Calculated properties

- bare W(110) slab, reaction Mo(CO)6 → Mo(CO)5* + CO* at a full inhibitor layer of aniline (bound by aniline → C6H6N* + ½ H2; 2.0 per nm²), less one molecule per cell,, 1.48 nm² cell, gas at 10 Pa: transition-state theory on r2SCAN+rVV10 (remark: not checked against measurements; from a constrained structure, not a true saddle; other bonds change too; with estimated vibrations) log10 of the site-normalised net rate (s⁻¹) at 150 °C, parallel reactions not considered 4.2, log10 of the site-normalised net rate (s⁻¹) at 250 °C, parallel reactions not considered 4.2, log10 of the site-normalised net rate (s⁻¹) at 350 °C, parallel reactions not considered 4.1